Simulation summary

| Crystal | Case | Method | Remark | Result |
|---|---|---|---|---|
| free pair of neutral sodium and strontium atoms | lowest electronic state found | scalar-relativistic r2SCAN | - | energy of the second-lowest electron configuration found relative to the lowest at r = 0.25 Å 0.17 eV; energy of the second-lowest electron configuration found relative to the lowest at r = 0.6 Å 0.19 eV; energy of the second-lowest electron configuration found relative to the lowest at r = 0.7 Å 0.65 eV; energy of the second-lowest electron configuration found relative to the lowest at r = 0.8 Å 0.01 eV; energy of the second-lowest electron configuration found relative to the lowest at r = 0.9 Å 0.53 eV; energy of the second-lowest electron configuration found relative to the lowest at r = 1 Å 0.63 eV |
| Ir/Ru(0001) (single adatom, 3% biaxial tensile strain) | - | r2SCAN+rVV10 | not checked against measurements | hopping barrier along the easiest diffusion direction 0.653 eV |